DFT results

When substitutional arsenic on the selenium site (site 4 of 4) in a sheet of GeSb2Se4 (1 in 16) is calculated with r2SCAN+rVV10 (remark: doubtful), the net spin moment of the cell is 0.333 μB and the largest spin moment on one atom is 0.031 μB.
When a neutral Sb-on-In antisite (next to 1 As and 3 Sb) in In2AsSb in P3m1 (36-atom cell) is calculated with HSEsol (remark: doubtful), the net spin moment of the cell is 0.004 μB.
When substitutional oxygen on the chlorine site in K2PdCl6 in Fm-3m (1 in 24) is calculated with r²SCAN (remark: doubtful), the net spin moment of the cell is 1 μB and the largest spin moment on one atom is 0.732 μB.
When a neutral vacancy on the arsenic sublattice (site 2 of 3) in Al3PAs2 in C222 (24-atom cell) is calculated with GGA-PBE (remark: doubtful), the net spin moment of the cell is 0.259 μB and the largest spin moment on one atom is 0.018 μB.
When substitutional vanadium on the titanium site (site 1 of 2) in BaSrTi2O6 in R3m (1 in 8) is calculated with r²SCAN (remark: doubtful), the net spin moment of the cell is 1 μB and the largest spin moment on one atom is 0.690 μB.
When substitutional bismuth on the lead site (site 1 of 3) in Pb3GeSi3C5 in P3m1 (1 in 9) is calculated with GGA-PBE (remark: doubtful), the net spin moment of the cell is 0.123 μB and the largest spin moment on one atom is 0.016 μB.
When substitutional arsenic on the oxygen site (site 2 of 2) in SiO2 in P6322 (1 in 24) is calculated with revPBE, the net spin moment of the cell is 1 μB and the largest spin moment on one atom is 0.844 μB.
We ran r²SCAN on a neutral P vacancy in GaPO4 in I-4 (30-atom cell) and found that its net spin moment of the cell is 1 μB and its largest spin moment on one atom is 0.213 μB.